Calculations on a H interstitial defect in o-HfO₂ [No. 29] (charge 0, spin 1/2, about C1 symmetry, nucleus: Hf with 7 O at 2.03 to 2.27 Å, 4.66 Å from the atom with the most spin) with PBEsol on HSE06 geometries (remark: this charge is never the stable one; the electron may be partly the host's own) yield a Voronoi atomic spin population ρ of 0.007 electrons. With PBEsol on HSE06 geometries, we obtain for the Ge–vacancy pair in diamond cubic Si (charge -1, spin 3/2, about C3v symmetry, nucleus: Si with 4 Si at 2.36 to 2.37 Å, 3.94 Å from the atom with the most spin, mean of 3 alike) (remark: the ground state is unsure) a Voronoi atomic spin population ρ of 0.033 electrons. With HSE, we obtain for As on the Si site neighboring N on the C site in 4H-CSi [No. 186] (4H polytype, charge +1, spin 1/2, on the hexagonal site of C and the quasi-cubic site of Si, about Cs symmetry, nucleus: Si with 4 C at 1.88 Å, 3.03 Å from the atom with the most spin) a Voronoi atomic spin population ρ of 0.021 electrons, a s contribution to the site's PAW-sphere spin magnetisation of 0.002 electrons, a Np↑ − Np↓ in the atom's PAW sphere of 0.003 electrons and an integrated d spin density inside the atomic PAW sphere of 0.006 electrons. Calculations on C on Si's site next to Sn on Si's site in α-quartz SiO2 [P3221] (charge +1, spin 1/2, about C1 symmetry, nucleus: C with 3 O at 1.26 to 1.29 Å, part of the defect, 2.53 Å from the atom with the most spin) with r2SCAN on HSE06 geometries yield a Voronoi atomic spin population ρ of -0.001 electrons. With r2SCAN on HSE06 geometries, we obtain for C on the N site in β-N₄Si₃ (charge 0, spin 1/2, on the N site with 3 Si at a mean 1.73 Å, about C3h symmetry, nucleus: C with 3 Si at 1.81 Å, part of the defect and with the most spin) a Voronoi atomic spin population ρ of 0.723 electrons.